{"formula": "BaYCuS3", "sg": "Cmcm", "xc": "WC", "remark": "doubtful: it includes the strain energy of another functional's geometry", "E_f [eV/atom]": -1.80}
{"formula": "rhombohedral GaYB2O6", "sg": "No. 148", "xc": "r2SCAN", "length of lattice vector a [Å]": 4.762, "c-axis length [Å]": 15.51, "mass per unit volume [g/cm³]": 4.519, "average nearest-neighbor distance [Å]": 1.531}
{"formula": "tetragonal Cd2ZrSb", "sg": "No. 119", "xc": "MS-PBEl", "V/N [Å^3/atom]": 21.8}
{"formula": "RuCo3Ni4Ge4", "sg": "P3m1", "xc": "PBEsol", "V/N [Å^3/atom]": 11.6}
{"formula": "triclinic C18H12N4", "sg": "No. 2", "case": "biaxial ε∥ = +3%, (001) plane", "xc": "r²SCAN+rVV10", "me* [m0]": 1.73}
{"formula": "orthorhombic VNbAl2O8", "sg": "No. 51", "xc": "r2SCAN", "V/N [Å^3/atom]": 11.5}
{"formula": "tetragonal GaCo2Ir2Mn2Si", "sg": "No. 115", "case": "biaxial ε∥ = -0.75%, (001) plane", "xc": "r2SCAN", "magnetic moment [Bohr magnetons per atom]": 1.14}
{"formula": "tetragonal GaInZnCu4Mn", "sg": "No. 123", "xc": "LDA", "DOS near EF (about ±0.2 eV) [states/eV per atom]": 0.377, "spin polarization ratio near the Fermi energy [%]": -18.22, "largest single-site spin moment (m_max) [Bohr magnetons]": 3.061}
{"formula": "CaTiCl5", "sg": "C2/c", "xc": "vdW-DF2", "magnetic moment [Bohr magnetons per atom]": 0.14}
{"formula": "rhombohedral Al2SeS", "sg": "No. 160", "xc": "PBEsol+D3", "second-order elastic constant C13 [GPa]": 14.24, "second-order elastic constant C33 [GPa]": 45.07, "second-order elastic constant C44 [GPa]": 11.47, "νH": 0.256}
{"formula": "In3GaAl2Sb6", "sg": "Cm", "case": "Cm order with 67% unlike pairs", "xc": "PET-MAD-S 1.6 (machine-learned potential)", "polycrystalline longitudinal sound velocity [km s⁻¹]": 3.828, "polycrystalline shear wave velocity [km s⁻¹]": 2.100, "ΘD (elastic) [K]": 219.5}
{"formula": "cubic Fe4TiMg", "sg": "No. 216", "xc": "EAM (force field)", "remark": "without LO-TO splitting", "highest-frequency Γ mode without LO–TO splitting [1/cm]": 370}